* Mo(110) with one Mo atom 2.1 Å below the surface replaced by Cl: rev-vdW-DF2 height of Cl above the clean surface's top atoms -1.76 Å, displacement of Cl from the lattice site 0.37 Å, distance from Cl to the nearest Mo 2.36 Å, Bader charge of Cl -0.73 e, largest displacement of a host atom 0.15 Å